Simulation summary

orthorhombic Br4Li2Zn in Pnma by r2SCAN -> heat of formation -1.4 eV/atom
double perovskite O6ScSr2Ta in P2_1/c by r2SCAN -> mean on-site force constant Φii of Sr 104 N/m, mean on-site force constant Φii of Sc 266 N/m, mean on-site force constant Φii of Ta 496 N/m, mean on-site force constant Φii of O 187 N/m
rhombohedral AuIrS2 in R-3m by r2SCAN -> per-axis rms displacement of Au atoms from equilibrium at 0 K 0.039 Å, per-axis rms displacement of Ir atoms from equilibrium at 0 K 0.026 Å, per-axis rms displacement of S atoms from equilibrium at 0 K 0.041 Å
CaSeO3 in Pnma, at 600 K by r2SCAN -> lattice thermal conductivity (kL) 2.6 W/m-K, isotopically pure lattice thermal conductivity 2.6 W/m-K, lattice thermal conductivity of a polycrystal with 100 nm grains 2.3 W/m-K, lattice thermal diffusivity αL 0.97 mm²/s, isochoric heat capacity per unit volume 2.67 MJ/(m³ K), anharmonic linewidth/frequency (heat-capacity-weighted, %) 4.8
monoclinic Ca2MnO6Ta in P2_1/m by r2SCAN+U (remark: without LO-TO splitting) -> highest Γ-point phonon frequency 877 cm-1
triclinic Ag2AsInS4 in P1 by r2SCAN (remark: signs depend on the cell's orientation) -> electronic term of the EO tensor element r11 5.98 pm/V, electronic term of the EO tensor element r32 4.61 pm/V, electronic term of the EO tensor element r43 4.68 pm/V, electronic term of the EO tensor element r31 2.07 pm/V, electronic term of the EO tensor element r12 1.62 pm/V, electronic term of the EO tensor element r53 2.49 pm/V
Ruddlesden–Popper Li2Nb2O7Sr in I4/mmm by r2SCAN -> ΔE_hull 11 meV per atom, cohesive energy 6.06 eV/atom, crystal density 4.70 g/cc
LaMgON in Pmc21 by r2SCAN -> spontaneous polarisation 54.3 μC/cm², upper bound on the polarization switching barrier 67.3 meV per atom, polar well depth ΔE per atom (upper bound) 67.3 meV per atom, upper limit of the intrinsic coercive field 18.9 MV/cm, energy difference ΔE (non-polar reference minus polar structure) 67.3 meV per atom
orthorhombic C4H6N4O2 in Cmcm by r2SCAN+rVV10 (remark: without LO-TO splitting) -> highest Γ-point phonon frequency 3325 cm-1
rhombohedral Ca3IrO6 in R-3 by r2SCAN and HSE06 -> ωLO,max 722 cm-1
BaBiSbO6 in P-31c, at 600 K by r2SCAN -> frequency at which the normalised accumulated lattice thermal conductivity reaches 50% 55 cm-1, frequency at which the normalised accumulated lattice thermal conductivity reaches 90% 219 cm-1
triclinic BiCaO5P in P-1 by r2SCAN -> heat of formation -2.5 eV/atom
rhombohedral Cu3SeTe3V in R3m, p-type carriers by r2SCAN + SOC (remark: The undoped crystal's own electrons and holes change the coefficient by 10 μV/K or more up to 10¹⁸ per cm³ at 600 K and up to 10¹⁹ at 900 K, and the second set's often at heavier doping and lower temperature too. Those values hang on the gap, and on giving electrons and holes the same relaxation time. r2SCAN usually makes a gap too narrow. HSE06 gives these bands a gap of 1.03 eV) -> maximum S²σ/τ at 300 K for abs(S) ≥ 100 μV/K 2.6 ×10¹⁰ W/(m K² s), maximum S²σ/τ at 600 K for abs(S) ≥ 100 μV/K 23 ×10¹⁰ W/(m K² s)
Li3AuS2 in Ibam, electrons by HSE06 + SOC -> thermoelectric power at 900 K and a carrier density of 1e+18 cm⁻³ -581 μV/K, thermoelectric power at 900 K and a carrier density of 1e+19 cm⁻³ -384 μV/K, thermoelectric power at 900 K and a carrier density of 1e+20 cm⁻³ -195 μV/K, thermoelectric power at 900 K and a carrier density of 1e+21 cm⁻³ -50 μV/K
monoclinic CuGaSSe in Cc by r2SCAN -> electron polaron coupling constant α 0.193, polaron binding energy for electrons 6.8 meV, electron polaron mass 0.13 m0, hole–LO-phonon Fröhlich coupling αh 0.397, stabilisation energy of the hole polaron 14 meV, effective LO phonon energy ħω_LO 35 meV
monoclinic Se2Si in P2_1/c, electrons as charge carriers by HSE06 + SOC -> thermoelectric power at 300 K and a carrier density of 1e+18 cm⁻³ -574 μV/K, thermoelectric power at 300 K and a carrier density of 1e+19 cm⁻³ -378 μV/K, thermoelectric power at 300 K and a carrier density of 1e+20 cm⁻³ -196 μV/K, thermoelectric power at 300 K and a carrier density of 1e+21 cm⁻³ -48 μV/K